Calculated properties

At the r2SCAN meta-GGA level, FeCo7 in Fm-3m shows a net magnetic moment μ of 1.94 μ_B/atom.